Computed values

[HISS] monoclinic yttrium lutetium scandium oxide Y2LuScO6 (No. 14), (010) facet, thickness t = 8.2 Å: calculated lowest direct bandgap = 5.517 eV
[HSE] hexagonal titanium gallium aluminum nitride Ti4GaAlN2 (No. 187), neutral Al-site vacancy, 32-atom simulation cell: average DOS within approximately ±0.4 eV of the Fermi level = 0.364 states/eV per atom
[r²SCAN] tetragonal Ga2SiTe (No. 122): E_form = -0.20 eV atom⁻¹
[HSEsol] orthorhombic calcium gallium germanide Ca3Ga2Ge2 (No. 71), (100) facet, thickness t = 10.1 Å: calculated bandgap energy = 0.00 eV
[PET-OMat-S (machine-learned potential)] trigonal barium lanthanum palladium antimonide BaLaPd2Sb2 (No. 164), neutral Pd-site vacancy, 24-atom supercell, referenced to the pure elements: formation energy = 1.16 eV
[PET-OMat-S (machine-learned potential)] trigonal mercury bismuth arsenide HgBiAs (No. 156), (11-20) facet, thickness t = 4.1 Å: specific surface energy = 0.17 J/m2
[r²SCAN] rhombohedral HfPd4Al3 intermetallic (No. 166), (11-20) facet, thickness t = 11.0 Å: specific surface energy = 1.38 J/m2
[GGA-PBEsol] hexagonal TaIrRh intermetallic (No. 194), neutral Ir antisite on the Ta site, 36-atom supercell, referenced to the pure elements: formation energy = 2.80 eV
[GGA-PBEsol] Mg2Zn3Ga4 (Fmmm), (110) surface, 4.4 Å film (remark: doubtful: the cells may differ in a second way, such as a distortion that only some of them made, so their differences needn't come from the stated change): average DOS within approximately ±0.2 eV of the Fermi level = 0.333 states/eV per atom
[MS-B86bl] hexagonal Ti2PtCuAl2 intermetallic (No. 187), (11-20) facet, thickness t = 8.7 Å: average DOS within approximately ±0.2 eV of the Fermi level = 0.940 states/eV per atom
[r2SCAN+rVV10] monoclinic TiGeO4 (No. 8), neutral O-site vacancy (site 1 of 8), 36-atom simulation cell: calculated largest gap near E_F = 2.393 eV, calculated gap between the highest occupied and lowest unoccupied levels = 2.393 eV
[r²SCAN] monoclinic magnesium cadmium mercury sulfide Mg3Cd2HgS6 (No. 8), neutral Mg-site vacancy (site 2 of 3), 36-atom simulation cell: calculated largest gap near E_F = 1.898 eV, calculated gap between the highest occupied and lowest unoccupied levels = 0.000 eV